Simulation summary

[PET-OMat-S (machine-learned potential)] trigonal Mo2N4TaW in #164, neutral H interstitial (H_{i}), 32 atoms per supercell, pure elements as reference: formation energy = 1.71 eV